AlN with an amorphous structure, reaction Al-N + H2 → Al-H + H-N of one molecule with one Al-N bond, at one 2.06 Å bond picked as typical, with the attacked Al bonded to 4 N, and the leaving N to 5 Al at angles of 90°, 96°, 110° and 154° to the bond, in the product by r²SCAN+rVV10 (remark: a learned potential made the glass; other bonds change too; the molecule falls apart with no barrier) -> distance of the departing nitrogen atom from the attacked aluminum atom 3.08 Å, distance between the attacked Al and the attacking H of the molecule 1.66 Å, distance d(H–H) between the molecule's attacking atom and the atom being transferred 1.69 Å, N(leaving)–H(transferred) distance 1.02 Å
Al3O3N with an amorphous structure, reaction Al-N + H2O → Al-OH + H-N of one molecule with one Al-N bond, at one 1.78 Å bond picked as typical, with the attacked Al bonded to 2 O and 2 N, and the leaving N to 4 Al at angles of 94°, 110° and 116° to the bond, at the transition state by r²SCAN+rVV10 (remark: a learned potential made the glass; other bonds change too; the attacked bond doesn't fully break; a higher saddle may lie on the way) -> distance of the departing nitrogen atom from the attacked aluminum atom 1.86 Å, internuclear distance r between the attacked aluminum and the oxygen of the attacking molecule 1.81 Å, O(molecule)–H(transferred) distance 2.16 Å, N(leaving)–H(transferred) distance 1.03 Å